Simulation summary

## bare Cu(100), surface Cu atom (bonded to 8 Cu, and to N of the adsorbate; 0.1 Å above the adsorbate-free surface's top heavy atom; one of 2 alike) beside intact adsorbed NH2, coverage 0.99 per nm²
PBEsol ΔSCF on r2SCAN+rVV10 geometries results
Cu 2p3/2 binding energy (referenced to the Fermi level, calibrated to one measured line): 932.41 eV
XPS chemical shift of Cu 2p3/2 from the substrate component: -0.40 eV

## a-In-Ga-O (cation ratio In:Ga = 2:1), O atom (bonded to 3 In and 1 Ga; 3.02 Å from the defect) at an O vacancy holding one H (charge +1; as H on metal; the missing O was bonded to 3 In and 1 Ga; nearest metals In at 2.2 Å, In at 2.2 Å, In at 2.2 Å, Ga at 2.3 Å and Ga at 4.0 Å)
LAK on r2SCAN geometries results
remark: such values missed their lab check; a learned potential made the glass
¹⁷O NMR quadrupolar coupling parameter C_Q: -1.92 MHz

## amorphous Ga<sub>2</sub>O<sub>3</sub> (a-Ga<sub>2</sub>O<sub>3</sub>), H atom (neighbours Ga at 1.56 Å (which has 3 O); nearest O at 2.51 and 2.71 Å) at an O vacancy holding one H (charge 0; as H on metal; the missing O was bonded to 3 Ga; nearest metals Ga at 1.7 Å, Ga at 2.5 Å, Ga at 2.7 Å, Ga at 3.2 Å and Ga at 3.7 Å)
LAK on r2SCAN geometries results
remark: a learned potential made the glass; this form is never the stable one in HSE06
l = 0 component of the spin population in the atom's PAW augmentation sphere: 0.006 electrons

## the gas-phase abstraction Ti(CH3)Cl3 + O → Ti(CH2)Cl3 + OH
transition-state theory with Eckart tunneling on ωB97M-V//ωB97X-D3(BJ) results
remark: not checked against measurements; a lower saddle may exist
log₁₀ reaction probability per collision (100 °C, high-pressure limit): -5.5
log₁₀ reaction probability per collision (200 °C, high-pressure limit): -5.0
log₁₀ reaction probability per collision (300 °C, high-pressure limit): -4.7
log₁₀ reaction probability per collision (400 °C, high-pressure limit): -4.4

## surface-hydroxylated (0001) α-Al<sub>2</sub>O<sub>3</sub> (areal density of bridging OH = 15.3 nm⁻²), Si atom (in a molecule with no bond to the surface; bonded to N and 3 C) of intact adsorbed SiMe3(NMe2), surface coverage 0.73 nm⁻²
r2SCAN ΔSCF on r2SCAN+rVV10 geometries results
remark: its lab check passed, but had no case like this
Si 2p3/2 BE (vs. E<sub>vac</sub> of the adsorbate-free surface, one-point calibration to experiment): 105.27 eV

## hydroxylated wurtzite ZnO(0001) with 5.6×10¹⁴ cm⁻² bridging OH groups, reaction O-Sn(iPr)(NMe2)2* + H2O → O-Sn(iPr)(NMe2)(OH)* + HNMe2 (co-reactant's ligand exchange; following O-H* + Sn(iPr)(NMe2)3 → O-Sn(iPr)(NMe2)2* + HNMe2; the grafted Sn is bonded to one O and one OH of the surface), surface cell area 1.08 nm²
transition-state theory on r2SCAN+rVV10 results
remark: this method missed its lab check on barriers; a higher saddle may lie on the way; a lower path may exist; the barrier may be largely the molecule's release from another site; the polar slab has an unscreened field
base-10 logarithm of the per-site rate (s⁻¹, per free site) of barrier crossing from the gas at 1 Torr and 300 °C: 2.5
base-10 logarithm of the per-site rate (s⁻¹, per free site) of barrier crossing from the gas at 1 Torr and 400 °C: 2.4
log₁₀ of the first-order rate constant for reaction from the adsorbed state, in s⁻¹, at 100 °C: -0.8
log₁₀ of the first-order rate constant for reaction from the adsorbed state, in s⁻¹, at 200 °C: 2.3
log₁₀ of the first-order rate constant for reaction from the adsorbed state, in s⁻¹, at 300 °C: 4.3
log₁₀ of the first-order rate constant for reaction from the adsorbed state, in s⁻¹, at 400 °C: 5.7

## C on S's site in free-standing monolayer MoS2 (2H) under 2% biaxial compression
r2SCAN+rVV10 results
remark: such values missed their lab check
(0/-) CTL above the VBM: 1.20 eV
(0/-) CTL below the CBM: 0.82 eV
Fermi-level position of the 0/-1 charge-state transition, with the vacuum level as zero: -4.90 eV
(-/2-) CTL above the VBM: 2.58 eV
(-/2-) CTL below the CBM: -0.55 eV
Fermi-level position of the -1/-2 charge-state transition, with the vacuum level as zero: -3.52 eV

## SiH3Cl adsorbed on Si-terminated Mo3Si(110) precovered with 5.9 I per nm², 1.35 nm² cell
rev-vdW-DF2 results
remark: this method missed its lab check on clean surfaces; it binds differently on the clean surface
change in adsorption energy relative to the clean surface (positive = weaker binding): 1.35 eV

## amorphous In-Ga-Zn-O (In:Ga:Zn = 2:1:3), nearest metal to an H on metal at an O vacancy holding one H (charge -1; with two electrons trapped on metals)
LAK ΔSCF on r2SCAN geometries results
remark: not checked against measurements; a learned potential made the glass; without the cell's charged background, about 0.2 eV higher per unit of positive charge; most sites may ionize in a larger cell; some sites aren't minima in HSE06; some sites include a lasting rearrangement of the glass; most sites are probably less stable than at charge +1
mean Ga 2p core-level binding-energy shift over 4 Ga sites (relative to the Ga mean in the defect-free film): -0.05 eV
minimum Ga 2p core-level shift (CLS) across 4 Ga sites, referenced to the mean Ga binding energy in the defect-free film: -0.24 eV
Ga 2p binding energy minus its mean over Ga atoms in the defect-free film, highest of 4 sites where the atom in question is Ga: 0.13 eV
mean In 3d core-level binding-energy shift over 8 In sites (relative to the In mean in the defect-free film): -0.16 eV
minimum In 3d core-level shift (CLS) across 8 In sites, referenced to the mean In binding energy in the defect-free film: -0.93 eV
In 3d binding energy minus its mean over In atoms in the defect-free film, highest of 8 sites where the atom in question is In: 0.39 eV

## HfSe<sub>2</sub> under SnSSe (S-Sn-Se from the bottom), AbC BaC-stacked bilayer, site order bottom to top, uppercase = anion, coherently strained layers
HSE06 on r2SCAN+rVV10 geometries results
remark: not checked against measurements
calculated band gap E<sub>g</sub>: 0.93 eV

## HCO(ads) on Ir(211) with an initial acetylacetonate coverage of 1.6 per nm², 1.82 nm² cell, acac: acetylacetonate
rev-vdW-DF2 results
remark: this method missed its lab check on clean surfaces; the layer has a lower arrangement that the search missed; the search may have missed a lower arrangement of the layer; the clean surface's cell may differ in width
change in adsorption energy relative to the clean surface (positive = weaker binding): 0.04 eV

## amorphous In-Ga-Zn-O (In:Ga:Zn = 2:1:2), Zn atom (bonded to 4 O; 3.57 Å from the defect) at an O vacancy (charge 0; the missing O was bonded to 1 Ga and 3 Zn; nearest metals Zn at 1.2 Å, Ga at 1.9 Å, Zn at 2.3 Å, Zn at 2.6 Å and Zn at 3.6 Å)
DFT-r2SCAN results
remark: such values missed their lab check; a learned potential made the glass; the sign means little, as η is near 1
electric quadrupole interaction constant C_Q(⁶⁷Zn): 22.5 MHz
electric field gradient asymmetry parameter: 1